A (10-10) thin film of chromium monogermanide (film thickness ~12 Å) was studied in LDA, where its mean density of states in a window of roughly ±0.2 eV centred on EF equals 0.986 states/eV per atom.
A (110) slab of Sc-Co-Cu compound Sc4CoCu3 (P4/mmm) (8.9 Å thick film) was studied in HISS (remark: doubtful), where its mean density of states in a window of roughly ±0.2 eV centred on EF equals 0.507 states/eV per atom.
Within r2SCAN, a (100) slab of Ca-Pd-Sn compound CaPd2Sn (Pna21) (3.7 Å thick film) is found to have a mean density of states in a window of roughly ±0.2 eV centred on EF of 0.550 states/eV per atom.
A (010) slab of HfZr3NbN5 (hafnium zirconium niobium nitride) (Imm2) (4.5 Å thick film) was studied in PBEsol, where its mean density of states in a window of roughly ±0.2 eV centred on EF equals 0.526 states/eV per atom.
Within SG4, the Ca-Zn-Ga compound Ca6ZnGa (I4/mmm) is found to have a mean density of states in a window of roughly ±0.2 eV centred on EF of 0.788 states/eV per atom.
the V-Al compound V4Al5 (I4/mmm) was studied in r2SCAN+rVV10, where its mean density of states in a window of roughly ±0.2 eV centred on EF equals 0.575 states/eV per atom.
A (11-20) slab of Co-Al compound Co3Al (P-6m2) (5.1 Å thick film) was studied in PBEsol, where its mean density of states in a window of roughly ±0.2 eV centred on EF equals 1.074 states/eV per atom, its DOS spin polarization near EF equals -62.21 % and its largest local magnetic moment (spin contribution) equals 1.847 μB.
A (100) slab of Mn-Co-Al compound Mn2Co3Al (Cmmm) (7.9 Å thick film) was studied in LDA, where its mean density of states in a window of roughly ±0.2 eV centred on EF equals 0.961 states/eV per atom, its DOS spin polarization near EF equals 13.40 % and its largest local magnetic moment (spin contribution) equals 3.073 μB.
Within r2SCAN+SOC, SrCuPtGe2 (strontium copper platinum germanide) (I-4m2) is found to have a mean density of states in a window of roughly ±0.2 eV centred on EF of 0.457 states/eV per atom.
Within PBEsol, the (001) surface of La2GaTe (Cmcm) (13.1 Å film) is found to have a mean density of states in a window of roughly ±0.2 eV centred on EF of 0.914 states/eV per atom.
A (11-20) slab of Y-Hf-Pt-Ga compound YHfPt4Ga2 (P-6m2) (6.4 Å thick film) was studied in PBEsol, where its mean density of states in a window of roughly ±0.2 eV centred on EF equals 0.633 states/eV per atom.
Within SOGGA, the (11-20) surface of Zr2Pd3NiAl2 (P3m1) (10.5 Å film) is found to have a mean density of states in a window of roughly ±0.2 eV centred on EF of 0.680 states/eV per atom.
An atomically thin sheet of WSnS4 (tungsten tin sulfide) (Pmmn) (2 ML) was studied in HISS, where its mean density of states in a window of roughly ±0.2 eV centred on EF equals 0.178 states/eV per atom.
Within AM05, CaLaO4 (Cm) is found to have a mean density of states in a window of roughly ±0.2 eV centred on EF of 0.994 states/eV per atom.
A (10-10) slab of Rh-Sn compound Rh3Sn (P63/mmc) (14.5 Å thick film) was studied in HSE06 (remark: doubtful), where its mean density of states in a window of roughly ±0.2 eV centred on EF equals 0.512 states/eV per atom.
A (101) slab of rutile iridium oxide (10.3 Å thick film) was studied in PBEsol, where its mean density of states in a window of roughly ±0.2 eV centred on EF equals 0.548 states/eV per atom.